First-principles data

tetragonal TiNb<sub>2</sub>Sn (P4/mmm); r2SCAN; calculated E<sub>gap</sub> with SO coupling 0.00 eV